[HSE06] In3GaAl3P7 [R3m, no. 160]: heat of formation = -0.5 eV/atom